Calculated properties

[r²SCAN] VS (P-6m2): interband ε2 (0.5 eV) = 37, interband ε2 (0.75 eV) = 33, interband ε2 (1 eV) = 31, interband ε2 (1.25 eV) = 18, interband ε2 (1.5 eV) = 17, interband ε2 (2 eV) = 20
[r²SCAN] MgSn2F6 (P21/c): elastic constant (C44) = 12.1 GPa, elastic constant (C55) = 8.4 GPa, elastic constant (C66) = 7.3 GPa, elastic constant (C15) = 2.2 GPa, elastic constant (C25) = -0.2 GPa, elastic constant (C35) = 3.2 GPa
[r²SCAN] La2PtCu4Ge3 (P-4m2): density = 8.68 g/cm³
[r2SCAN+rVV10] Y8PtGe3Te4 (R-3m): unscreened plasma energy of free electrons = 1.75 eV, lowest plasmon = 14.87 eV, sunlight absorbed by an opaque piece = 62 %, daylight through a 10 nm film = 43 %, width of hyperbolic range = 0.00 eV, mean interband ε2 from 800 to 2500 nm = 12
[r2SCAN shifted to the HSE06 gap] Na6Cu9(PO4)8 (P-1): refractive index at 589 nm (at 27° from b) = 1.72, refractive index at 589 nm (at 48° from c) = 1.78, refractive index at 589 nm (at 42° from c) = 1.79
[r²SCAN] Cu2AsO4 (I41/amd): bulk modulus = 83 GPa
[r²SCAN] CaAlGe (P-6m2): mean Bader charge (Ca) = 1.36 e, mean Bader charge (Al) = 1.04 e, mean Bader charge (Ge) = -2.39 e
[r²SCAN] Ta2VMn3 (P4/mmm): states at Fermi level with spin-orbit coupling = 0.24 per eV per atom, cohesive energy with spin-orbit coupling = 5.00 eV/atom